NiAl (space group No. 221), random substitution of nickel by aluminum, 6.1 defects per 100 lattice sites, i.e. 12% of the Ni sublattice by r²SCAN on PBEsol geometries -> g(EF), electronic density of states per atom at the Fermi level 0.31 states/(eV atom)
NbAs (space group I41md), free-standing 1.18 nm thick (001) film, 8 atomic layers, unlike faces with the top one Nb-terminated, with 8.3 N atoms/nm² adsorbed in an ordered layer on the top face by RPBE on rescaled r²SCAN geometries -> DOS(EF) normalised by the number of atoms in the conductor 0.540 states/(eV atom)
TaSi2 (space group No. 180), random substitution of silicon by tantalum, 5.8 defects per 100 lattice sites, i.e. 9% of the Si sublattice by r²SCAN on PBEsol geometries -> g(EF), electronic density of states per atom at the Fermi level 0.34 states/(eV atom)
WC (space group No. 187), free-standing [0001] nanowire (d = 1.33 nm), 38 atoms per unit cell, composition W19C19 by PBEsol + non-self-consistent spin-orbit coupling on rescaled r²SCAN geometries (remark: partly reconstructed from the ideal cut; functionals differ widely on its moments) -> g(EF), electronic density of states per atom at the Fermi level 0.415 states/(eV atom)
MoSi2 (space group No. 139), free-standing [001] nanowire (d = 0.44 nm), 9 atoms per unit cell, composition Mo3Si6 by r²SCAN (remark: partly reconstructed from the ideal cut; magnetic here, unlike the bulk, perhaps spuriously; another spin state competes) -> g(EF), electronic density of states per atom at the Fermi level 0.204 states/(eV atom)
Ag (space group Fm-3m), free-standing 0.47 nm thick (111) film, 2 atomic layers by PBEsol + non-self-consistent spin-orbit coupling on rescaled r²SCAN geometries -> g(EF), electronic density of states per atom at the Fermi level 0.291 states/(eV atom)
ZrN (space group No. 225), random substitution of nitrogen by oxygen, 12.0 defects per 100 lattice sites, i.e. 24% of the N sublattice by r²SCAN on PBEsol geometries -> g(EF), electronic density of states per atom at the Fermi level 0.32 states/(eV atom)
IrAl (space group No. 221), isolated 1.95 nm thick (100) slab, 13-layer slab, Al-terminated on both sides by r²SCAN (remark: the relaxation wasn't fully converged; magnetic here, unlike the bulk, perhaps spuriously) -> g(EF), electronic density of states per atom at the Fermi level 0.195 states/(eV atom)
Al (space group Fm-3m), free-standing 1.98 nm diameter [110] nanowire, 55 atoms per repeat by r²SCAN -> g(EF), electronic density of states per atom at the Fermi level 0.474 states/(eV atom)
NiSi2 (space group No. 225), random substitution of nickel by silicon, 5.8 defects per 100 lattice sites, i.e. 17% of the Ni sublattice by r²SCAN on PBEsol geometries (remark: a cell changed shape, which a film might not allow) -> g(EF), electronic density of states per atom at the Fermi level 0.28 states/(eV atom)
Mo3Al (space group Pm-3n), randomly placed Mo atoms on Al sites, 12.0 per 100 lattice sites, or 48% of the Al sites by LDA on PBEsol geometries -> g(EF), electronic density of states per atom at the Fermi level 0.62 states/(eV atom)
NiSi (space group No. 62), isolated 1.84 nm thick (010) slab, slab of 11 atomic layers, ordered N adlayer (3.5 atoms/nm²) on the top surface by RPBE on rescaled r²SCAN geometries -> DOS(EF) normalised by the number of atoms in the conductor 0.326 states/(eV atom)